Computed values

| formula | symmetry | theory | result |
|---|---|---|---|
| monoclinic Ni3Pd4Cu | No. 12 | r²SCAN | saturation magnetisation μ_0M_s 0.44 T; spin polarisation P(EF) -64 % |
| tetragonal CaMg30MnO32 | No. 123 | r2SCAN+U | saturation magnetisation μ_0M_s 0.096 T |
| TiTaFe2 | Fm-3m | r²SCAN | saturation magnetisation μ_0M_s 0.22 T; spin polarisation P(EF) 59 % |
| Y6CoRh | Pmn21 | r²SCAN | saturation magnetisation μ_0M_s 0.029 T; spin polarisation P(EF) 11 % |